Calculated properties

## orthorhombic cobalt zirconium tantalum silicide Co4ZrTaSi4 in Cmmm, +0.8% biaxial strain in the (001) plane
GGA-PBEsol results
density of states within about 0.2 eV of the Fermi level: 0.467 states/eV per atom
energy relative to the unstrained cell: 2.299 meV/atom
mean in-plane stress, positive in tension: 3.592 GPa

## tetragonal intermetallic Hf2PdAg in P4/mmm
LDA+U+SOC results
remark: doubtful
density of states within about 0.2 eV of the Fermi level: 1.021 states/eV per atom